Calculations on a free-standing (010) film of 7 cation layers cut from θ (C2/m) Al2O3 (indexed on a 11.8 × 2.9 × 5.6 Å cell, bare) with LDA on r2SCAN+rVV10 geometries (remark: not checked against measurements) yield an energy of the crystal that it was cut from relative to the bulk α (corundum, R-3c) phase of 127.8 meV per cation. Calculations on a shorted capacitor of wurtzite Al0.67Sc0.33N (0001) between Pd(111) electrodes (8 cation planes thick, ordered alloy with zigzag chains of the rarer cation, fcc Pd strained to fit the film, abrupt single-domain model) with TASK on r2SCAN+rVV10 geometries (remark: the same calculation in r2SCAN+rVV10 missed its lab check; includes any change in the interface's bonding) yield a change in electron Schottky barrier height on polarization reversal (P away from minus toward the electrode) of 0.32 eV. With RPBE//rev-vdW-DF2, we obtain for the reaction SiHN(CH3)2* → N(CH3)2* + SiH* on Si-terminated Mo5Si3(110) a transition-state energy relative to the adsorbed reactant of 1.16 eV. Calculations on the reaction NiO(CH2CHCH2)* → Ni(CH2CHCH2)* + O* on Ni(111) with harmonic transition-state theory on optB88-vdW//rev-vdW-DF2 (remark: the same calculation in rev-vdW-DF2 missed its lab check on barriers; the saddle has no imaginary mode on a rigid slab) yield a log10 of the rate constant of the forward reaction in s⁻¹ at 200 °C of 8.9, a log10 of the rate constant of the forward reaction in s⁻¹ at 300 °C of 9.6, a log10 of the rate constant of the forward reaction in s⁻¹ at 400 °C of 10.1 and a 300 °C reverse rate constant per site at unit coverages, log10(k/s⁻¹) of 9.9. With r2SCAN-D4//ωB97X-D3(BJ), we obtain for the dissociative attachment of a free electron to SiFClI2 (gas phase, products SiFI2⁻ and Cl) (remark: not checked against measurements) a 0 K thermochemical threshold energy of 1.50 eV. Calculations on SiCl/Mo(111) with optB88-vdW//rev-vdW-DF2 (remark: the same calculation in rev-vdW-DF2 missed its lab check) yield a ΔE_form with SiH4, HCl and H2 gases as the energy reference of -2.59 eV. With r2SCAN meta-GGA, we obtain for an O atom (neighbours Ga at 1.87 Å (which has 4 O), Zn at 1.97 Å (4 O), Zn at 1.97 Å (4 O), Zn at 2.25 Å (5 O)) in amorphous In-Ga-Zn oxide (In:Ga:Zn = 1:3:6) (defect-free, quenched sample 2) (remark: not checked against measurements; a learned potential made the glass) an initial-state chemical shift of the O 1s binding energy from its mean in the defect-free film of -0.16 eV. Calculations on the reaction step from Al(CH3)3Cl* and WCl5* to Al(CH3)2Cl* and W(CH3)Cl5* on the W(110) facet with optB88-vdW//rev-vdW-DF2 (remark: this method puts whole depositions too far uphill; a bond is so stretched that an adsorbate may be little more than its pieces) yield a reaction energy with each species adsorbed separately of 2.83 eV. With DD-PBE0 + transition-state theory with r2SCAN prefactors, we obtain for interstitial H in amorphous Ga-Zn-O with an Ga/Zn atomic ratio of 1/1 (sample #7, 162 atoms) (remark: a learned potential made the glass; the activation energy is too high, to judge by measurements) a log10 D_eff [cm²/s] (T = 100 °C, E_F = CBM, trapping at q = -1) of -29.0, a log10 D_eff [cm²/s] (T = 200 °C, E_F = CBM, trapping at q = -1) of -23.1, a log10 D_eff [cm²/s] (T = 300 °C, E_F = CBM, trapping at q = -1) of -19.2 and a log10 D_eff [cm²/s] (T = 400 °C, E_F = CBM, trapping at q = -1) of -16.4. Calculations on a Ga atom (bonded to 5 O; 3.55 Å from the defect) at an O vacancy holding two H (charge +2; as one H on metal and a hydroxyl; the missing O was bonded to 1 In, 1 Ga and 2 Zn; nearest metals Ga at 1.8 Å, In at 2.1 Å, Zn at 2.4 Å, Zn at 2.5 Å and In at 3.5 Å) in InGaZnO4 quenched into the amorphous state at 270 K ps⁻¹ with LAK on r2SCAN geometries (remark: such values missed their lab check; a learned potential made the glass) yield a nuclear quadrupole coupling constant C_Q of ⁷¹Ga of 10.7 MHz. Calculations on the gas-phase dissociative ionization e⁻ + GeCl2(PMe3) → GeCl(PMe3) + Cl⁺ + 2 e⁻ with PBE0-D3(BJ)//ωB97X-D3(BJ) (remark: not checked against measurements) yield a 0 K thermochemical threshold energy of 16.93 eV. With r2SCAN meta-GGA, we obtain for the bcc W(110) / 4 atomic planes of Mo2N (fcc metal with ordered N in half of its octahedral holes)(001) / bcc W(110) junction (layers named in order from the bottom, domain matching 8:3:8 in surface cells, strain within 2.7%, close-packed rows offset in azimuth by 8° then 8° relative to the preceding layer) (remark: an idealized interface; a layer is distorted or partly rebuilt) an interfacial interlayer distance at the lower W/Mo2N interface of 2.25 angstrom, a shortest interfacial W-N distance, bottom W to Mo2N of 2.13 angstrom and a shortest interfacial W-Mo distance, bottom W to Mo2N of 2.50 angstrom.